DFT-PBEsol gives GaHgZnV [I4/mmm] a ΔHf of 0.0 eV atom⁻¹.
DFT-r2SCAN predicts that Ni3Co5 [Cmmm] has a ΔHf of 0.0 eV atom⁻¹.